Within r2SCAN meta-GGA, the (210) surface of Sc3AlB (space group Pm-3m) is found to have a work function of 2.87 eV.
Within r2SCAN meta-GGA, TiAuGa (space group F-43m) is found to have a volume of 18.4 Å3/atom.
PtHgSb (space group F-43m) was studied in r²SCAN+rVV10, where its bulk modulus equals 114 GPa.
Within PBEsol+DMFT at 600 K with no U on the anions, paramagnetic, at long wavelengths, Fe2O3 (space group Ia-3) is found to have a n(ω→0) from DMFT of 1.92. Measurements on Fe2O3 (R-3c) find a refractive index of 3.01 (at 589 nm, 298 K).
BiSb (space group R3m) was studied in optB86b-vdW, where its magnetic moment equals 0.00 μB per atom.
The (011) surface of Ga3OCl5 (space group P21/c) was studied in r²SCAN+rVV10, where its surface energy γ equals 0.12 J m⁻².
AlB2N3 (space group Imm2) was studied in HSE06 hybrid DFT, where its magnetic moment equals 0.00 μB per atom.
ZrSn3O8 (space group Pmmm) (temperature: 300, grain: 1000) was studied in r2SCAN meta-GGA, where its lattice thermal conductivity κL in the c direction at 300 K from the phonon BTE with the r2SCAN functional equals 42.34 W/m·K.